{"formula": "Zn3PbSe4", "sg": "Pm-3m", "xc": "LDA", "polycrystalline transverse sound velocity [km/s]": 2.256, "Debye temperature from elastic wave velocities [K]": 274.7}
{"formula": "BaSrMgSi2O7", "sg": "P21", "xc": "vdW-DF-C09", "remark": "doubtful: it includes the strain energy of another functional's geometry", "formation energy from the elements [eV per atom]": -3.17}
{"formula": "Y2Ga2Se", "sg": "C2/m", "xc": "PBEsol", "cell volume per atom [Å³/atom]": 21.5}
{"formula": "WRh", "sg": "P-1", "xc": "MACE-MPA-0 (machine-learned potential)", "cell volume per atom [Å³/atom]": 14.9}
{"formula": "Ca2NH", "sg": "R-3m", "case": "(11-20) facet, 3.5 Å film", "xc": "HSE06", "EA [eV]": 1.02}
{"formula": "ZnSnCSe", "sg": "I212121", "case": "As substituting for Se, 25% As", "xc": "PBEsol", "density of electronic states g(E) within roughly 0.4 eV on either side of the Fermi level [states/eV per atom]": 0.236}
{"formula": "Y5Hf3As8", "sg": "R-3m", "case": "P substituting for As (next to 3 Hf and 3 Y), 1 in 16", "xc": "LDA", "density of electronic states g(E) within roughly 0.4 eV on either side of the Fermi level [states/eV per atom]": 0.320}
{"formula": "HfZrO4", "sg": "I41md", "case": "Ta substituting for Hf, 1 in 4", "xc": "optB88-vdW", "net magnetic moment of the simulation cell (spin only) [μB]": 0.971, "maximum local spin moment [μB]": 0.634}